DFT results

β-thallium triborate
functional: hybrid DFT (HSE06)
computed minimum vertical gap between the valence and conduction bands: 5.56 eV

Zn₂Ca₃S₅ in Pnma, #62
functional: DFT (r2SCAN)
average volume per atom: 21.8 A^3/atom

Cu5O2(PO4)2 in P-1
functional: hybrid DFT (HSE06)
formation energy from the elements: -1.44 eV per atom

CuMoCa₂ in P4/nmm, #129
functional: DFT (r2SCAN)
remark: the magnetic order is undecided
total magnetic moment per atom: 0.11 μ_B/atom

NiSr₃O₅ in P-1, #2
functional: r2SCAN+U
remark: the magnetic order is undecided
total magnetic moment per atom: 0.06 μ_B/atom

TaGa₂Te₅ in P2₁/m, #11
functional: r2SCAN+rVV10
formation energy from the elements: -0.35 eV per atom

C-type YbDS
functional: DFT (r2SCAN)
remark: the magnetic order is undecided
total magnetic moment per atom: 0.00 μ_B/atom

Nb₂Zn₂Se₅ in Pca2₁, #29
functional: r2SCAN+rVV10
formation energy from the elements: -0.87 eV per atom

boron nitride in F-43m, #216
functional: DFT (PBEsol)
crystallographic density Dx: 3.52 g/cc
energy above the lowest-energy combination of other phases: -1209 meV/atom
experiment: density = 3.45 g/cm³ (zincblende, experimental, not X-ray)

Mn3FeRuW3O16 in C2
functional: r2SCAN+U
average volume per atom: 11.2 A^3/atom

V₃Mg₆Li₂₃N₁₆ in I-43m, #217, (100) slab
functional: DFT (r2SCAN)
specific surface energy: 0.89 J/m²

HgTl₂O₂ in C2/m, #12
functional: r2SCANh
total magnetic moment per atom: 0.00 μ_B/atom

Y₃S₅ in P2₁/c, #14
functional: PET-MAD, harmonic, on a structure that the potential relaxed and DFT didn't
lowest Γ-point optical phonon frequency from a machine-learned potential (negative if imaginary): 39 cm⁻¹
ω_max(Γ) (MLIP, no LO-TO splitting): 411 cm⁻¹
lowest cell-doubling zone-boundary phonon frequency (MLIP, imaginary modes shown as negative): 20 cm⁻¹
imaginary soft-mode frequency from an ML potential (most negative value, 0 if none): 0 cm⁻¹
upper limit of the phonon spectrum predicted by an ML potential: 411 cm⁻¹
average phonon frequency from a machine-learning interatomic potential: 203 cm⁻¹

W₃Se₅S₅ in P1, #1
functional: G₀W₀@r2SCAN (with r2SCAN's spin-orbit coupling added)
computed direct QP gap (G₀W₀+SOC): 2.12 eV
computed G0W0+SOC direct–fundamental gap difference: 0.08 eV

hafnium titanate in I4₁/a, #88
functional: DFT (r2SCAN)
total magnetic moment per atom: 0.00 μ_B/atom

Pb₂SbBr in R-3m, #166, (10-17) slab
functional: r2SCAN+rVV10
specific surface energy: 0.38 J/m²

ZnHfSr₂ in P4/nmm, #129
functional: DFT (r2SCAN)
total magnetic moment per atom: 0.04 μ_B/atom

Hf4GaSb3 in R3
functional: DFT (r2SCAN)
total magnetic moment per atom: 0.00 μ_B/atom

SnZnNa₂ in Cmcm, #63, (110) slab
functional: DFT (r2SCAN)
specific surface energy: 0.37 J/m²

HfInSbS₅ in Pnma, #62
functional: r2SCAN+rVV10
formation energy from the elements: -1.00 eV per atom

Al₇In₅Be₆Si₆N₂₄ in P1, #1, (010) slab
functional: DFT (r2SCAN)
remark: may be polar
specific surface energy: 1.95 J/m²

Zn2GeN2 in Pc
functional: DFT (r2SCAN)
total magnetic moment per atom: 0.00 μ_B/atom

Sr5O3 in P-3
functional: DFT (r2SCAN)
remark: the magnetic order is undecided
largest local moment: 0.09 Bohr magnetons
spontaneous magnetization: 0.00 T
Fermi-level spin polarization magnitude: 4 %

Mn₂LiCsP₂ in P4/nmm, #129
functional: HSE06+D3
average volume per atom: 20.8 A^3/atom